Computed values

Calculations on monoclinic AsNaO5V (P2_1/c, No. 14) with r²SCAN+U yield a net magnetic moment of 0.0 μB per atom.
With DFT-r2SCAN, we obtain for KRe7O17(PO4)2 (Cm) a formation energy of -1.9 eV per atom.